Na2B2S5 (space group Pnma) by r2SCAN meta-GGA → energy offset between the first and second valence bands 0.00 eV
ZnSc2Se4 (space group Fd-3m) by r2SCAN meta-GGA → energy offset between the first and second valence bands 0.00 eV
CdBeSe2 (space group Cm) by r2SCAN meta-GGA → energy offset between the first and second valence bands 0.23 eV
Cu2ZrS3 (copper zirconium sulfide) (space group No. 12) by r2SCAN meta-GGA → energy offset between the first and second valence bands 0.01 eV
C14H12BrClOS (space group P1) by r2SCAN+rVV10 → energy offset between the first and second valence bands 0.00 eV
RbTl2InCl6 (rubidium thallium indium chloride) (space group No. 148) by r2SCAN+rVV10 → energy offset between the first and second valence bands 0.18 eV
ordered BaSe0.75S0.25 (space group No. 65) by r2SCAN+rVV10 → energy offset between the first and second valence bands 0.00 eV
C14H12N4O4 (space group No. 2) by r2SCAN+rVV10 → energy offset between the first and second valence bands 0.07 eV
C5H13N3O5 (space group No. 4) by r2SCAN+rVV10 → energy offset between the first and second valence bands 0.00 eV
C8H7FO2 (space group No. 14) by r2SCAN+rVV10 → energy offset between the first and second valence bands 0.00 eV
Er2O11Te4 (space group No. 15) by r2SCAN meta-GGA → energy offset between the first and second valence bands 0.12 eV
Cl7Ga2SbTe4 (space group No. 14) by r2SCAN+rVV10 → energy offset between the first and second valence bands 0.00 eV
Ra(OH)Br·2H2O (space group No. 129) by r2SCAN+rVV10 → energy offset between the first and second valence bands 0.00 eV
Rb2KNaBr4 (rubidium potassium sodium bromide) (space group No. 10) by r2SCAN+rVV10 → energy offset between the first and second valence bands 0.00 eV
Ag2LaSbSe4 (space group No. 74) by r2SCAN+rVV10 → energy offset between the first and second valence bands 0.00 eV
AuPoRb (space group No. 51) by r2SCAN+rVV10 → energy offset between the first and second valence bands 0.43 eV